Calculated properties

Crystal	Symmetry	System	Functional	Remark	Result
gas-phase reaction Si(OCH3)3(CH2CH2CH3) + Si(OH)(CH3)(OSiH3)2 → Si(CH3)(OSiH3)2(OSi(OCH3)2(CH2CH2CH3)) + CH3OH	-	second reactant: a molecular model of a silanol beside a methyl; surface modeled: a low-k organosilicate	ωB97M-V//ωB97X-D3(BJ)	not checked against measurements	298 K activation enthalpy for the singlet channel measured from the separated-reactant asymptote 48.1 kJ/mol
the reaction CH2C(C)CH2* → CH2CC* + CH2* on Ru(10-11)	-	-	RPBE//rev-vdW-DF2	not checked against measurements	energy change of the surface reaction, each species adsorbed on its own -0.01 eV
an O vacancy with added 2 F near the interface of amorphous SiO2 on amorphous InGaZnO4	-	1.6 Å into the amorphous SiO2 from interface 1	r2SCAN	one site in one model; includes a wider rearrangement of the stack; not checked against measurements	binding energy relative to 2 separated F interstitials 3.8 Å deep in amorphous SiO2 (positive for binding), with the Fermi level at the a-InGaZnO4 VBM 3.30 eV
hexagonal Co (cobalt)	P63/mmc	cleavage fracture on a (0001) plane decorated with Si_Co substitutional defects, Si coverage 4.78 atoms nm⁻² or 1 per 4 primitive 1×1 cells, no net cell charge, cleavage through a 1.98 Å interlayer gap	r2SCAN+rVV10 on rescaled PBEsol geometries	the same calculation in PBEsol missed its lab check	E_seg per Si atom (bulk → relaxed cleavage surface, negative values weaken cohesion) -0.61 eV; change in relaxed work of separation ΔW_sep/W_sep,0 relative to the pure crystal -9.1 %